Computed values

amorphous Ga-Zn oxide (Ga:Zn = 1:5), Zn atom (bonded to 4 O; 2.64 Å from the defect) at interstitial H (charge +1; as a hydroxyl; nearest metals Zn at 2.6 Å, Zn at 2.6 Å, Zn at 2.7 Å, Zn at 3.1 Å and Ga at 3.4 Å)
functional: LAK on r2SCAN geometries
remark: such values missed their lab check; a learned potential made the glass; includes a lasting rearrangement of the glass
C_Q(⁶⁷Zn): 29.7 MHz

gallium zinc oxide (amorphous, 5 Ga per 1 Zn), Zn atom (bonded to 4 O and 1 H; to 5 O without the defect; 2.20 Å from the defect) at an O vacancy with one H 2.9 Å away (charge -1; as H on metal; the missing O was bonded to 3 Ga; the metals nearest to the vacant site are Ga at 1.5 Å, Ga at 1.6 Å, Ga at 2.1 Å, Ga at 3.1 Å and Ga at 3.5 Å)
functional: HSE06 on r2SCAN geometries
remark: such values missed their lab check; a learned potential made the glass; metals trap two of the electrons
C_Q(⁶⁷Zn): -28.6 MHz

amorphous multicomponent oxide with In, Ga and Zn cations in a mole ratio of 2:1:3, Zn atom (bonded to 4 O at 1.95 to 2.04 Å), defect-free, quenched sample 7
functional: r2SCAN with semicore states
remark: such values missed their lab check; a learned potential made the glass
C_Q(⁶⁷Zn): -13.0 MHz

amorphous multicomponent oxide with In, Ga and Zn cations in a mole ratio of 3:2:1, Zn atom (bonded to 4 O and 1 H; to 5 O without the defect; 1.89 Å from the defect) at an O vacancy holding one H (charge +1; as H on metal; the missing O was bonded to 1 Ga and 3 Zn; nearest metals Ga at 1.8 Å, Zn at 2.1 Å, Zn at 2.4 Å, Zn at 2.5 Å and In at 3.2 Å)
functional: HSE06 on r2SCAN geometries
remark: such values missed their lab check; a learned potential made the glass
C_Q(⁶⁷Zn): 25.5 MHz

amorphous multicomponent oxide with In, Ga and Zn cations in a mole ratio of 2:3:1, Zn atom (bonded to 5 O at 1.94 to 2.42 Å), defect-free, quenched sample 3
functional: r2SCAN with semicore states
remark: such values missed their lab check; a learned potential made the glass
C_Q(⁶⁷Zn): 20.1 MHz

gallium zinc oxide (amorphous, 1 Ga per 2 Zn), Zn atom (bonded to 4 O; 3.18 Å from the defect) at interstitial H (charge -1; as H on metal; nearest metals Zn at 1.6 Å, Ga at 2.9 Å, Zn at 3.0 Å, Zn at 3.2 Å and Ga at 3.4 Å)
functional: LAK on r2SCAN geometries
remark: such values missed their lab check; a learned potential made the glass; usually not the lowest form at this charge
C_Q(⁶⁷Zn): 15.3 MHz

gallium zinc oxide (amorphous, 2 Ga per 1 Zn), Zn atom (bonded to 4 O; 2.47 Å from the defect) at interstitial H (charge +1; as a hydroxyl; nearest metals Ga at 2.4 Å, Ga at 2.5 Å, Zn at 2.5 Å, Ga at 2.6 Å and Ga at 3.4 Å)
functional: HSE06 on r2SCAN geometries
remark: such values missed their lab check; a learned potential made the glass; includes a lasting rearrangement of the glass
C_Q(⁶⁷Zn): -17.5 MHz

amorphous Ga-Zn oxide (Ga:Zn = 1:1), Zn atom (bonded to 4 O at 1.97 to 1.98 Å), defect-free, quenched sample 5
functional: LAK on r2SCAN geometries
remark: such values missed their lab check; a learned potential made the glass
C_Q(⁶⁷Zn): 6.8 MHz

indium zinc oxide (amorphous, 1 In per 3 Zn), Zn atom (bonded to 4 O at 1.94 to 2.10 Å) (the higher in coupling of 2 such), defect-free, quenched sample 5
functional: r2SCAN with semicore states
remark: such values missed their lab check; a learned potential made the glass
C_Q(⁶⁷Zn): -20.7 MHz

amorphous multicomponent oxide with In, Ga and Zn cations in a mole ratio of 3:1:1, Zn atom (bonded to 4 O; 3.73 Å from the defect) at interstitial H (charge -1; as a hydroxyl; nearest metals Ga at 2.4 Å, Ga at 2.4 Å, In at 3.0 Å, In at 3.0 Å and Zn at 3.3 Å)
functional: r²SCAN
remark: such values missed their lab check; a learned potential made the glass; metals trap two of the electrons, and in HSE06 such forms are almost never as stable as charge +1; includes a lasting rearrangement of the glass
C_Q(⁶⁷Zn): -12.9 MHz
electric field gradient asymmetry parameter: 0.58

indium zinc oxide (amorphous, 2 In per 1 Zn), Zn atom (bonded to 4 O; 3.84 Å from the defect) at an O vacancy with one H 2.8 Å away (charge -1; as H on metal; the missing O was bonded to 3 In; the metals nearest to the vacant site are In at 1.4 Å, Zn at 2.0 Å, Zn at 2.4 Å, In at 2.5 Å and Zn at 3.2 Å)
functional: HSE06 on r2SCAN geometries
remark: such values missed their lab check; a learned potential made the glass; the structure isn't a minimum in HSE06; it may ionize in a larger cell; metals trap two of the electrons, and in HSE06 such forms are almost never as stable as charge +1
C_Q(⁶⁷Zn): 18.0 MHz

amorphous multicomponent oxide with In, Ga and Zn cations in a mole ratio of 1:1:2, Zn atom (neighbours O at 1.97, 1.99 and 2.01 Å; H at 1.70 Å; nearest metal Zn at 2.60 Å; 1.7 Å from the defect) at an O vacancy with one H 4.8 Å away (charge -1; as H on metal; the missing O was bonded to 1 In and 2 Zn; the metals nearest to the vacant site are In at 1.4 Å, Zn at 2.0 Å, Zn at 2.5 Å, Zn at 3.1 Å and Zn at 3.3 Å)
functional: HSE06 on r2SCAN geometries
remark: such values missed their lab check; a learned potential made the glass; metals trap two of the electrons, and in HSE06 such forms are almost never as stable as charge +1
C_Q(⁶⁷Zn): -21.9 MHz
electric field gradient asymmetry parameter: 0.56